First-principles data

Calculations on an O atom (bonded to 2 In and 2 Zn; 3.17 Å from the defect) at an O vacancy holding one H (charge +1; as H on metal; the missing O was bonded to 1 In and 2 Zn; nearest metals Zn at 2.0 Å, In at 2.1 Å, Zn at 2.3 Å, Ga at 2.8 Å and Ga at 3.0 Å) in glassy InGaZnO4 with HSE06 on r2SCAN geometries (remark: such values missed their lab check; a learned potential made the glass) yield a ¹⁷O quadrupolar coupling constant C_Q of 3.45 MHz. With HSE06 on r2SCAN geometries, we obtain for an O atom (bonded to 1 In and 3 Zn at 1.94 to 2.25 Å) in amorphous In-Zn oxide (In:Zn = 2:1) (defect-free, quenched sample 2) (remark: such values missed their lab check; a learned potential made the glass) a ¹⁷O quadrupolar coupling constant C_Q of 1.99 MHz. Calculations on an O atom (bonded to 2 In and 2 Zn; 3.18 Å from the defect) at interstitial H (charge +1; as a hydroxyl; nearest metals Zn at 2.3 Å, In at 2.6 Å, In at 2.6 Å, Zn at 2.6 Å and In at 3.0 Å) in amorphous oxide with a metal composition of In:Ga:Zn = 4:2:3 with LAK on r2SCAN geometries (remark: such values missed their lab check; a learned potential made the glass; the structure isn't a minimum in HSE06; includes a lasting rearrangement of the glass) yield a ¹⁷O quadrupolar coupling constant C_Q of -2.47 MHz. With HSE06 on r2SCAN geometries, we obtain for an O atom (bonded to 4 In; 3.13 Å from the defect) at an O vacancy (charge +2; the missing O was bonded to 2 In and 1 Zn; nearest metals In at 2.2 Å, Zn at 2.4 Å, In at 2.4 Å, In at 3.1 Å and Zn at 3.2 Å) in amorphous oxide with a metal composition of In:Ga:Zn = 2:1:1 (remark: such values missed their lab check; a learned potential made the glass) a ¹⁷O quadrupolar coupling constant C_Q of -1.97 MHz. Calculations on an O atom (bonded to 2 Ga and 1 Zn at 1.84 to 2.02 Å) in amorphous oxide with a metal composition of In:Ga:Zn = 2:2:1 (quenched, defect-free, sample ID 3) with HSE06 on r2SCAN geometries (remark: such values missed their lab check; a learned potential made the glass) yield a ¹⁷O quadrupolar coupling constant C_Q of 5.46 MHz. With r2SCAN with semicore states, we obtain for an O atom (bonded to 2 In and 2 Zn at 1.94 to 2.29 Å) in amorphous oxide with a metal composition of In:Ga:Zn = 1:1:2 (quenched, defect-free, sample ID 2) (remark: such values missed their lab check; a learned potential made the glass) a ¹⁷O quadrupolar coupling constant C_Q of 1.93 MHz.